## La3TiO in Pm-3m
DFT (PBEsol) results
net magnetic moment μ: 0.00 μ_B/atom

## Ca₃Bi₄ in Fdd2
r2SCAN meta-GGA results
net magnetic moment μ: 0.00 μ_B/atom

## LuTaC₂ in R3̄m
r2SCAN meta-GGA results
net magnetic moment μ: 0.00 μ_B/atom

## Sc₃AlO₆ in R3̄
r2SCAN meta-GGA results
net magnetic moment μ: 0.00 μ_B/atom

## Ti3Pd2 in I4/mmm
r2SCAN meta-GGA results
net magnetic moment μ: 0.00 μ_B/atom

## Ta₆MoFe in I4/mmm
revTPSS results
net magnetic moment μ: 0.00 μ_B/atom

## DyBi₂O₄Br in P4/mmm
r2SCAN+rVV10 results
remark: 4f moments left out
net magnetic moment μ: 0.00 μ_B/atom

## Sc₂Pt₄GaGe in P4/mmm
r2SCAN meta-GGA results
net magnetic moment μ: 0.00 μ_B/atom

## HfZrCu₂Ga₂ in Pmc2₁
r2SCAN meta-GGA results
remark: the magnetic order is undecided
net magnetic moment μ: 0.08 μ_B/atom

## ZrTaO₄ in P2₁/c
r2SCAN meta-GGA results
remark: the magnetic order is undecided
net magnetic moment μ: 0.08 μ_B/atom

## wilkmanite (Ni₃Se₄) in C2/m
r2SCAN meta-GGA results
net magnetic moment μ: 0.06 μ_B/atom

## BaTi₄Se₈ in R3̄m
r2SCAN+rVV10 results
remark: the magnetic order is undecided
net magnetic moment μ: 0.15 μ_B/atom

## Sc₂V₃O₈ in C2
r2SCAN meta-GGA results
net magnetic moment μ: 0.00 μ_B/atom

## GdTe in Fm-3m
r2SCAN meta-GGA results
net magnetic moment μ: 0.00 μ_B/atom

## In₇GaO₁₂ in C2/c
HSE06 hybrid DFT results
net magnetic moment μ: 0.00 μ_B/atom

## MgRh₂P in Pnma
r2SCAN meta-GGA results
net magnetic moment μ: 0.00 μ_B/atom

## Cu₄Au₃Al in Immm
r2SCAN meta-GGA results
net magnetic moment μ: 0.00 μ_B/atom

## Na₅Mn₃Sb₂O₁₀ in P1
r2SCAN+U results
remark: the magnetic order is undecided
net magnetic moment μ: 0.25 μ_B/atom

## Te₂BrCl in C2/m
r2SCAN+rVV10 results
net magnetic moment μ: 0.00 μ_B/atom

## Cs5K4Au in I4/m
r2SCAN meta-GGA results
remark: the magnetic order is undecided
net magnetic moment μ: 0.10 μ_B/atom

## HoCrTeO₆ in P3̄1c
r2SCAN+U+rVV10 results
remark: 4f moments left out
net magnetic moment μ: 0.00 μ_B/atom

## HfOS in P2₁3
r2SCAN meta-GGA results
net magnetic moment μ: 0.00 μ_B/atom

## Pd₈Au₂Ge in C2/m
r2SCAN meta-GGA results
net magnetic moment μ: 0.00 μ_B/atom

## Ba₂LaNi₃O₇ in Pmmm
r2SCAN meta-GGA results
remark: the magnetic order is undecided
net magnetic moment μ: 0.11 μ_B/atom

## Hf₆NiSn₂ in P6̄2m
r2SCAN meta-GGA results
net magnetic moment μ: 0.00 μ_B/atom

## Sr₃AlSbO₇ in I4mm
HSE06 hybrid DFT results
net magnetic moment μ: 0.00 μ_B/atom

## LaMg₂P₂ in P3̄m1
r2SCAN meta-GGA results
net magnetic moment μ: 0.00 μ_B/atom

## La₂YSb₂ in P4/mbm
DFT (PBEsol) results
net magnetic moment μ: 0.00 μ_B/atom

## SrLa2Se4 in I-42d
r2SCAN+rVV10 results
net magnetic moment μ: 0.00 μ_B/atom

## In₂S₃ in I4₁md
r2SCAN+rVV10 results
net magnetic moment μ: 0.00 μ_B/atom

## Li₂Mn₂Si₂O₇ in Ama2
r2SCAN+U+rVV10 results
net magnetic moment μ: 0.00 μ_B/atom

## LiLuTeS in P3m1
r2SCAN+rVV10 results
net magnetic moment μ: 0.00 μ_B/atom